Computed values

- WZr₂O₇ in #5: r²SCAN+rVV10 volume 12.4 Å³ per atom